crystal	symmetry	system	method	remark	result
Sr7Bi2F10	I4/mmm	-	DFT-r2SCAN	-	E_form -3.58 eV atom⁻¹
Hg2O	Cm	-	r2SCAN+D4	-	cell volume per atom 19.2 Å3/atom
wurtzite-derived ZnSiN2	-	-	DFT-HSE06	-	cell volume per atom 10.3 Å3/atom
NiPtO3	R3c	-	r2SCAN+U	-	E_form -0.91 eV atom⁻¹
Al2CO	I-42d	(111) surface	r2SCAN+rVV10	may be polar	surface energy per unit area 2.53 J/m^2
Ba2TiNbO6	Fm-3m	-	r2SCAN, with independent particles	-	k_film(248 nm) 0.99; film n at 248 nm 2.73
beta-PdCu	-	(211) face	DFT-r2SCAN	-	surface energy per unit area 1.81 J/m^2
CuAl5S8 thiospinel	-	temperature: 300	DFT-HSE06	-	lattice thermal cond. κ_latt ∥ c (T = 300 K, HSE06, Boltzmann eq.) 7.70 W/(m K)
ReMnB2	Pmc2_1	-	DFT-r2SCAN	-	cell volume per atom 9.4 Å3/atom
Sc3B3N	C2/m	(11-1) face	DFT-PBEsol	-	surface energy per unit area 2.48 J/m^2
Nb6NiSn	Pm-3	-	DFT-r2SCAN	-	cell volume per atom 17.5 Å3/atom
HfCoSn	P-62m	-	DFT-r2SCAN	-	E_form -0.38 eV atom⁻¹